formula & symmetry & system & theory & result \\
\hline
In$_4$NAs$_3$ & Amm2 & - & GGA-PBEsol & electronic DOS in a window of about ±0.4 eV centered on the Fermi energy 0.192 states/eV per atom \\
Hf2Ti3Al2C3 & R3m & N substituting for C (next to 6 Hf), 1 in 12 & r²SCAN & electronic DOS in a window of about ±0.4 eV centered on the Fermi energy 0.308 states/eV per atom \\
W$_3$VS$_7$Te & P3m1 & neutral point defect Va$_{\mathrm{W}}$ (site 3 of 3), 36-atom cell & MS0 & electronic DOS in a window of about ±0.4 eV centered on the Fermi energy 0.159 states/eV per atom; electron spin polarization in an energy window around E$_F$ -30.55 %; cell spin magnetic moment 3.009 μ_B; largest atomic spin magnetic moment 0.944 μ_B \\
HfN & P63/mmc & neutral C interstitial, 36-atom cell & HSE & electronic DOS in a window of about ±0.4 eV centered on the Fermi energy 0.195 states/eV per atom \\